DFT results

Within PBEsol, MnO [R-3m] (+2% uniaxial strain along [11-20], other dimensions held) is found to have an electron effective mass of 0.32 electron masses. Within PBEsol, a sheet of HfNbSeSTe2 (+1.2% uniaxial strain in its plane, at right angles to a shortest lattice vector) is found to have a transverse strain in the plane of -0.371 %. Within BLYP, cuprite copper(I) oxide (biaxial ε∥ = -1.5%, (001) plane) is found to have a calculated smallest direct gap of 0.482 eV. As measured, unstrained Cu2O (cuprite, Pn-3m) has a band gap of 2.06 eV. Within MACE-MPA-0 (machine-learned potential), CaMnB4C4 [P4/m] is found to have an elastic constant C11 of 371.6 GPa, an elastic constant C12 of 281.7 GPa, an elastic constant C13 of 33.76 GPa, an elastic constant C33 of 155.6 GPa and an elastic constant C44 of -12.78 GPa.